Calculated properties

1. palladium ruthenium oxide PdRu2O4 [Pm, #6]: r2SCAN largest atomic moment 0.79 μB, magnetisation 0.04 T, size of the spin polarisation at Fermi level 18 %
2. zinc molybdenum oxide ZnMo2O5 [P3m1, #156]: r2SCAN (remark: the magnetic order is undecided) largest atomic moment 1.00 μB, magnetisation 0.03 T, lead of parallel spins over the best other order 0.0 meV per magnetic atom
3. intermetallic TaCo3 [P6_3/mmc, #194]: r2SCAN, Reuss's bound at 300 K Reuss bulk modulus at 300 K by r2SCAN 199.2 GPa
4. CuGa2Si2 [P63/mmc]: r2SCAN density 4.66 g/cm³, energy above competing phases 224 meV/atom, cohesive energy 3.62 eV/atom, states at Fermi level 0.26 per eV per atom
5. iron niobium oxide FeNbO4 [C2/m, #12]: r2SCAN formation energy -2.39 eV per atom
6. WBeB [P-6m2]: r2SCAN bulk modulus 287 GPa
7. manganese iron boride MnFe2B [Pnma, #62], (111)-oriented surface: PBEsol work function 4.23 eV
8. lithium niobium oxide Li3NbO4 [P4_122, #91]: G0W0 with the Bethe-Salpeter equation (from r2SCAN) energy of the lowest direct exciton by G0W0 and the Bethe-Salpeter equation 5.02 eV, theoretical binding energy of the exciton that the optical gap counts 1.26 eV
9. manganese scandium titanium oxide MnScTiO5 [P-1, #2]: r2SCAN+U volume 11.2 Å³ per atom
10. V3Si2O8 [Pc]: r2SCAN+U density 4.25 g/cm³, energy above competing phases 26 meV/atom
11. CsCl-type HfN [Pm-3m, #221], (310)-oriented surface: r2SCAN (remark: perhaps lowered by a distortion) surface energy 0.06 J/m²
12. Li8LuScTi4Te13 [P3m1]: r2SCAN density 5.19 g/cm³, energy above competing phases 43 meV/atom, cohesive energy 3.66 eV/atom, states at Fermi level 0.16 per eV per atom